Formula  Space group  Case  Theory  Remark  Result
ZnCdGe2O6  R3  -  DFT-LDA  doubtful: it includes the strain energy of another functional's geometry  ΔEf -1.85 eV per atom
L12 Au3Cu  -  substitutional tantalum on the gold site, site fraction 1/24  r²SCAN+D3(BJ)-ATM  -  DOS within ~0.4 eV of EF 0.369 states/eV per atom
HfTiCu  I4mm  (110) surface, 6.4-Å-thick slab  HSE06 hybrid DFT  -  DOS within ~0.2 eV of EF 0.981 states/eV per atom
Hg3SSe2  Cc  -  HISS  -  calculated maximum bandgap in the neighbourhood of the Fermi energy 0.352 eV; calculated highest occupied to lowest unoccupied eigenvalue gap 0.352 eV
Sr2AlBiO6  P21/c  neutral Bi vacancy, 40-atom cell  HSE06 hybrid DFT  -  average outward movement of the atoms coordinating the defect site 0.177 Å; displacement d_max of the most displaced host atom 0.355 Å
YSi3  I4/mmm  substitutional manganese on the yttrium site (17-fold site), site fraction 1/8  DFT (PBEsol)  -  energy of substitution 3.23 eV
Co3Ga  I4/mmm  (100) surface, 7.2-Å-thick slab  HSE06 hybrid DFT  -  DOS within ~0.2 eV of EF 0.201 states/eV per atom; spin polarization near EF 14.73 %; largest local magnetic moment (spin contribution) 2.069 μB
BaNiO3 (barium nickelate)  P6_3mc  substitutional gallium on the nickel site, site fraction 1/6  DFT (PBEsol)  -  length of lattice vector a 5.591 Å; lattice parameter c 4.829 Å; mean dopant–neighbour distance over the 6 closest atoms 1.993 Å; ΔV_atom/V_atom 0.936 %
TiNb8  I4/mmm  substitutional tantalum on the niobium site (next to 6 Nb and 2 Ti), site fraction 1/24  DFT (PBEsol)  -  energy of substitution 0.01 eV
Co3Si  P6_3/mmc  substitutional lithium on the silicon site, 25% Li doping  revTPSS  -  DOS within ~0.4 eV of EF 1.132 states/eV per atom; spin polarization near EF -64.67 %; net spin magnetic moment per cell 15.4 μB; largest local magnetic moment (spin contribution) 1.546 μB
Ni2AuIn  P6mm  -  r2SCAN meta-GGA  -  length of lattice vector a 5.118 Å; lattice parameter c 8.610 Å; density ρ 10.95 g/cc; mean distance to the closest neighbouring atom 2.576 Å; shortest interatomic distance d_min 2.559 Å
Ag3Cu7  P4/mmm  (110) surface, 6.0-Å-thick slab  r²SCAN+rVV10  doubtful  DOS within ~0.2 eV of EF 0.413 states/eV per atom
Nb2VSe4  C2/m  (010) surface, 6.9-Å-thick slab  DFT-LDA  not the ground state; doubtful: it includes the strain energy of another functional's geometry  γ_surf 1.21 J/m²
Mn5ZnGa4  P4/mmm  (101) surface, 7.9-Å-thick slab  HSE06 hybrid DFT  -  calculated band gap 0.00 eV
NbSn2  I4/mcm  -  HSE06 hybrid DFT  doubtful: it includes the strain energy of another functional's geometry  ΔEf -0.13 eV per atom
Ta2WAl  P4/mmm  -  PET-MAD-S 1.6 (machine-learned potential)  -  single-crystal elastic constant C44 88.33 GPa; isotropic Poisson ratio (VRH) 0.309; polycrystalline longitudinal sound velocity 4.430 km/s; shear sound speed (polycrystalline) 2.330 km/s; Debye temperature ΘD from the average sound velocity 303.8 K
HoNiGe2  Cmcm  -  HSEsol  -  calculated band gap 0.00 eV
CaV2O5  Cmcm  -  Hartree-Fock  -  V/N 14.7 Å³ per atom
AgBO2  C2/c  (100) surface, 8.7 Å film  HSE03  -  electron affinity 4.59 eV
Hf2TiGa2  P4/mbm  (100) surface, 10.4 Å film  r²SCAN+D3(BJ)-ATM  -  magnetization M 0.47 Bohr magnetons per atom
Sc3AlO  Pmmm  -  HSE06 hybrid DFT  -  Debye temperature ΘD from the average sound velocity 457.3 K
Li4Zn2SiGeS8  C2  -  HSE06 hybrid DFT  -  strong-absorption onset (α = 10 μm⁻¹) 4.473 eV; R(589 nm) 15.20 %; refractive index at 589 nm 2.278; optical constant k at λ = 589 nm 0.000; refractive index at 193 nm 3.048; optical constant k at λ = 193 nm 1.322
Zr4MoIr3  I4/mmm  Ru substituting for Ir (site 2 of 2), 1 in 12  AM05  -  DOS within ~0.4 eV of EF 0.496 states/eV per atom
Ti2SiMoC4  P3m1  neutral Ti vacancy (site 2 of 4), 48-atom cell  r2SCAN meta-GGA  doubtful: the average over energy may be far from the value at the Fermi level itself, and can even change the other way  DOS within ~0.4 eV of EF 0.384 states/eV per atom
MgHgZn2Te2Se2  P1  -  HSE06 hybrid DFT  -  V/N 28.4 Å³ per atom
Sb4Te3  R-3m  (11-20) surface, 4.3-Å-thick slab  r2SCAN meta-GGA  -  γ_surf 0.29 J/m²
NbRuNiAl  I-4m2  neutral ruthenium-on-niobium antisite defect, simulation box of 32 atoms  r²SCAN+rVV10  -  DOS within ~0.4 eV of EF 0.584 states/eV per atom
MoNCl3 (molybdenum nitride trichloride)  P-1  neutral chlorine-site vacancy (site 4 of 6), simulation box of 40 atoms  HSE06 hybrid DFT  doubtful: the result may have an error that comes from the set-up or the analysis  largest local magnetic moment (spin contribution) 0.381 μB
In5Se  Cm  (010) surface, 7.7-Å-thick slab  SOGGA  doubtful: the cells may differ in a second way, such as a distortion that only some of them made, so their differences needn't come from the stated change  electron work function 4.03 eV
TaSi6C7  R3m  -  SOGGA11  -  DOS within ~0.4 eV of EF 0.158 states/eV per atom
rocksalt potassium hydride  -  substitutional sodium on the potassium site, site fraction 1/16  PBE0@PBE  -  calculated maximum bandgap in the neighbourhood of the Fermi energy 4.935 eV; calculated highest occupied to lowest unoccupied eigenvalue gap 4.935 eV
LaYRu2Zn  Cm  substitutional hafnium on the yttrium site, site fraction 1/6  r²SCAN+SOC  doubtful: it includes the strain energy of another functional's geometry  energy of substitution 0.23 eV